Simulation summary

formula & theory & remark & log10 of the backward rate constant in s⁻¹ (300 °C, per site at unit coverages) \\
\hline
the reaction Sc(CH3)Cp2* → ScCp2* + CH3* on Al/Sc-terminated Al3Sc(111) & harmonic transition-state theory on optB88-vdW//rev-vdW-DF2 & the same calculation in rev-vdW-DF2 missed its lab check on barriers & 9.4 \\
decomposition of adsorbed Hf(NH$_3$)I$_3$ to adsorbed HfI$_3$ and adsorbed NH$_3$ on Hf/N-terminated HfN(100) & harmonic transition-state theory on optB88-vdW//rev-vdW-DF2 & the same calculation in rev-vdW-DF2 missed its lab check on barriers; a lower minimum than the products' lies just after the saddle & 7.4 \\